Computed values

orthorhombic Ca₃SnF₂ [Cmcm], +1.6% (001) biaxial strain by PBEsol (remark: without LO-TO splitting) → top optical phonon 399 cm⁻¹
orthorhombic FePb₂ [Fmmm] by BLYP → net moment 0.00 μB per atom
trigonal YNi₂P₂ [P3̄m1] by r²SCAN → resistivity times mean free path, ρλ (along c) 12.84 10⁻¹⁶ Ω m²
ZrV2C2 [Immm] by LDA → energy of formation -0.69 eV per atom
LaRhAs [I41md] by r²SCAN → energy of formation -1.29 eV per atom
trigonal KGeO₆I [P312] by LAK → mean electron mass 0.56 electron masses
SrCa3S4 [P4/mmm], +1.5% uniaxial strain along [110], other dimensions held by r²SCAN+D3(BJ) → lowest optical phonon at the zone centre (negative if imaginary) 74.70 cm⁻¹, mean electronic relative permittivity 4.509, long-wavelength refractive index (mean over directions) 2.123
InPO4 [C2221] by HSE06+BSE → binding energy of the lowest direct exciton 1.048 eV, refractive index at 589 nm with excitons 1.721 [experiment: InPO4 (orthorhombic, Cmcm): refractive index 1.623 (greatest principal value)]
orthorhombic divanadium hydride [C222] by PBEsol → density of states within about 0.2 eV of the Fermi level 0.657 states/eV per atom, mean Fermi velocity 3.518 10⁵ m/s, shear modulus (Hill average) 47.64 GPa, Young's modulus (Hill average) 132.5 GPa, Drude plasma energy (mean over directions) 5.340 eV, resistivity times mean free path, ρλ (mean over directions) 7.421 10⁻¹⁶ Ω m²
trigonal Ca₂Au₂AsP [P3m1] by PET-MAD-S 1.6 (machine-learned potential) (remark: doubtful) → lowest optical phonon at the zone centre (negative if imaginary) 37.17 cm⁻¹
Cd3Zn2Se4Te [Cm] by MACE-MPA-0 (machine-learned potential) → bulk modulus 44 GPa
P2Sb2S3 [R-3m] by HSE06+D3(BJ) → lowest optical phonon at the zone centre (negative if imaginary) -142.0 cm⁻¹